DFT results

Q: What does PBEsol + non-self-consistent spin-orbit coupling on rescaled r2SCAN geometries give for a freestanding (11-20) thin film (t = 0.84 nm) of Pd2Al3 (P-3m1, no. 164) (4-atomic-layer film with current flowing along [0001] at 300 K) (remark: not checked against measurements)?
A: The ballistic conductance per width is 6.25 G₀/nm, the ballistic conductance per cross-sectional area is 0.575 ×10¹⁵ S/m², the ratio to the bulk's ballistic conductance per area is 1.28 and the ratio to the bulk's conductivity (at the same constant relaxation time) is 1.00.

Q: What does r2SCAN give for a freestanding (100) thin film (t = 0.9 nm) of HfN (hafnium nitride) (Fm-3m, no. 225) (4-atomic-layer film with current flowing along [011] at 300 K) (remark: not checked against measurements)?
A: The ballistic conductance per width (Fermi level shifted by -0.2 eV) is 10.5 G₀/nm, the ballistic conductance per width (Fermi level shifted by -0.1 eV) is 11.9 G₀/nm, the ballistic conductance per width (Fermi level shifted by +0.1 eV) is 13.4 G₀/nm and the ballistic conductance per width (Fermi level shifted by +0.2 eV) is 14.3 G₀/nm.

Task: estimate the PBEsol on rescaled r2SCAN geometries result for a freestanding (100) thin film (t = 1.28 nm) of NiSi (nickel monosilicide) (Pnma, no. 62) (20-atomic-layer slab, both surfaces Si-terminated, unrelaxed spacing of 0.87 Å to the subsurface Ni layer, ordered N adlayer (5.4 atoms/nm²) on the top surface, T = 300 K, transport along [001]) (remark: not checked against measurements; partly reconstructed from the ideal cut; functionals differ widely on its moments).
Answer: ballistic conductance per width (Fermi level shifted by -0.2 eV) 3.95 G₀/nm, ballistic conductance per width (Fermi level shifted by -0.1 eV) 4.94 G₀/nm, ballistic conductance per width (Fermi level shifted by +0.1 eV) 5.80 G₀/nm and ballistic conductance per width (Fermi level shifted by +0.2 eV) 5.43 G₀/nm

Task: estimate the r2SCAN result for a freestanding (110) thin film (t = 0.62 nm) of Al2Sc (Fd-3m, no. 227) (5 atomic layers, Al-terminated on both sides, T = 300 K, transport along [1-10]) (remark: not checked against measurements; magnetic here, unlike the bulk, perhaps spuriously; functionals differ widely on its moments).
Answer: ballistic conductance per width 4.55 G₀/nm, ballistic conductance per cross-sectional area 0.565 ×10¹⁵ S/m², ratio to the bulk's ballistic conductance per area 1.04, ratio to the bulk's conductivity (at the same constant relaxation time) 0.972 and share of the ballistic conductance in the majority spin channel 42 %

Q: What does PBEsol on rescaled r2SCAN geometries give for a freestanding (110) thin film (t = 1.17 nm) of Nb (niobium) (Im-3m, no. 229) (5 atomic planes, ordered array of 6.4 N adatoms per nm² on the upper surface, at 300 K, current flow in the [001] direction) (remark: not checked against measurements; functionals differ widely on its moments)?
A: The ballistic conductance per width (Fermi level shifted by -0.2 eV) is 20.3 G₀/nm, the ballistic conductance per width (Fermi level shifted by -0.1 eV) is 20.7 G₀/nm, the ballistic conductance per width (Fermi level shifted by +0.1 eV) is 19.2 G₀/nm and the ballistic conductance per width (Fermi level shifted by +0.2 eV) is 18.3 G₀/nm.

Task: estimate the r2SCAN result for a freestanding (110) thin film (t = 2.94 nm) of MoSi2 (molybdenum disilicide) (I4/mmm, no. 139) (13 atomic planes, ordered array of 5.6 O adatoms per nm² on the upper surface, at 300 K, current flow in the [1-10] direction) (remark: not checked against measurements).
Answer: ballistic conductance per width 6.97 G₀/nm, ballistic conductance per cross-sectional area 0.183 ×10¹⁵ S/m², ratio to the bulk's ballistic conductance per area 1.63, ratio to the bulk's conductivity (at the same constant relaxation time) 1.03 and ratio to the clean film's ballistic conductance (along the same crystal direction) 0.866

Task: estimate the RPBE on rescaled r2SCAN geometries result for a free-standing 1.41 nm thick (112) film of Al3Hf (I4/mmm) (D022 structure, 6 atomic layers, 300 K, current along [1-10]) (remark: not checked against measurements).
Answer: ballistic conductance per width (Fermi level shifted by -0.2 eV) 5.75 G₀/nm, ballistic conductance per width (Fermi level shifted by -0.1 eV) 5.47 G₀/nm, ballistic conductance per width (Fermi level shifted by +0.1 eV) 6.56 G₀/nm and ballistic conductance per width (Fermi level shifted by +0.2 eV) 5.65 G₀/nm

Task: estimate the RPBE on rescaled r2SCAN geometries result for a freestanding (111) thin film (t = 1.39 nm) of TiAl (titanium aluminide) (P4/mmm, no. 123) (6 atomic layers thick, transport along [11-2] at 300 K, indices refer to the four-atom unit cell) (remark: not checked against measurements; a lower magnetic state may have been missed).
Answer: ballistic conductance per width 7.80 G₀/nm, ballistic conductance per cross-sectional area 0.431 ×10¹⁵ S/m², ratio to the bulk's ballistic conductance per area 0.540, ratio to the bulk's conductivity (at the same constant relaxation time) 0.399 and share of the ballistic conductance in the majority spin channel 59 %

Task: estimate the r2SCAN result for a freestanding (100) thin film (t = 1.1 nm) of CuAl2 (copper dialuminide) (I4/mcm, no. 140) (11-layer slab, Al-terminated on both sides, outermost Al–Al interlayer spacing 1.09 Å before relaxation, ordered Cl adlayer on the top surface at 3.5 atoms/nm², transport along [010] at 300 K) (remark: not checked against measurements; partly reconstructed from the ideal cut).
Answer: ballistic conductance per width 9.98 G₀/nm, ballistic conductance per cross-sectional area 0.704 ×10¹⁵ S/m², ratio to the bulk's ballistic conductance per area 0.758, ratio to the bulk's conductivity (at the same constant relaxation time) 0.584 and ratio to the clean film's ballistic conductance (along the same crystal direction) 0.857

Q: What does r2SCAN give for a freestanding (110) thin film (t = 0.71 nm) of Al3Zr (zirconium trialuminide) (I4/mmm, no. 139) (D0_23, 5-layer slab, both surfaces Al-terminated, T = 300 K, transport along [1-10]) (remark: not checked against measurements)?
A: The ballistic conductance per width is 3.85 G₀/nm, the ballistic conductance per cross-sectional area is 0.423 ×10¹⁵ S/m², the ratio to the bulk's ballistic conductance per area is 0.984 and the ratio to the bulk's conductivity (at the same constant relaxation time) is 0.528.

Q: What does PBEsol on rescaled r2SCAN geometries give for a free-standing 0.73 nm thick (110) film of Ta2Si (I4/mcm) (7 atomic layers, both faces Ta-terminated and cut 0.75 Å above the next Si layer, 300 K, current along [001]) (remark: not checked against measurements)?
A: The ballistic conductance per width is 5.70 G₀/nm, the ballistic conductance per cross-sectional area is 0.610 ×10¹⁵ S/m², the ratio to the bulk's ballistic conductance per area is 1.22 and the ratio to the bulk's conductivity (at the same constant relaxation time) is 1.17.

Task: estimate the PBEsol on rescaled r2SCAN geometries result for a freestanding (001) thin film (t = 2.95 nm) of NbAs (niobium arsenide) (I41md, no. 109) (Nb-terminated upper face, dissimilar lower face, 20 atomic layers, 300 K, current flow along the in-plane <100> axis of lower conductance) (remark: not checked against measurements).
Answer: ballistic conductance per width (Fermi level shifted by -0.2 eV) 13.1 G₀/nm, ballistic conductance per width (Fermi level shifted by -0.1 eV) 11.4 G₀/nm, ballistic conductance per width (Fermi level shifted by +0.1 eV) 6.59 G₀/nm and ballistic conductance per width (Fermi level shifted by +0.2 eV) 6.31 G₀/nm

Task: estimate the PBEsol on rescaled r2SCAN geometries result for a free-standing 1.45 nm thick (010) film of TiSi (Pnma) (8 atomic layers, 300 K, current along [001]) (remark: not checked against measurements).
Answer: ballistic conductance per width 4.53 G₀/nm, ballistic conductance per cross-sectional area 0.243 ×10¹⁵ S/m², ratio to the bulk's ballistic conductance per area 0.990 and ratio to the bulk's conductivity (at the same constant relaxation time) 0.578

Q: What does RPBE on rescaled r2SCAN geometries give for a freestanding (110) thin film (t = 4.01 nm) of RuAl (ruthenium aluminide) (Pm-3m, no. 221) (19-atomic-layer film with current flowing along [001] at 300 K) (remark: not checked against measurements; a slightly lower magnetic state may exist)?
A: The ballistic conductance per width (Fermi level shifted by -0.2 eV) is 66.0 G₀/nm, the ballistic conductance per width (Fermi level shifted by -0.1 eV) is 65.4 G₀/nm, the ballistic conductance per width (Fermi level shifted by +0.1 eV) is 56.5 G₀/nm and the ballistic conductance per width (Fermi level shifted by +0.2 eV) is 49.3 G₀/nm.

Q: What does r2SCAN give for a freestanding (11-20) thin film (t = 0.2 nm) of Cu2Al3 (P-3m1, no. 164) (conduction along [1-100] at 300 K, thickness of 1 atomic plane) (remark: not checked against measurements)?
A: The ballistic conductance per width (Fermi level shifted by -0.2 eV) is 2.91 G₀/nm, the ballistic conductance per width (Fermi level shifted by -0.1 eV) is 2.71 G₀/nm, the ballistic conductance per width (Fermi level shifted by +0.1 eV) is 2.18 G₀/nm and the ballistic conductance per width (Fermi level shifted by +0.2 eV) is 1.81 G₀/nm.

Task: estimate the PBEsol on rescaled r2SCAN geometries result for a free-standing 1.89 nm thick (110) film of HfSi2 (Cmcm) (32 atomic layers, both faces Si-terminated and cut 0.38 Å above the next Si layer, 300 K, current along [001]) (remark: not checked against measurements).
Answer: ballistic conductance per width (Fermi level shifted by -0.2 eV) 6.22 G₀/nm, ballistic conductance per width (Fermi level shifted by -0.1 eV) 6.88 G₀/nm, ballistic conductance per width (Fermi level shifted by +0.1 eV) 6.02 G₀/nm and ballistic conductance per width (Fermi level shifted by +0.2 eV) 6.39 G₀/nm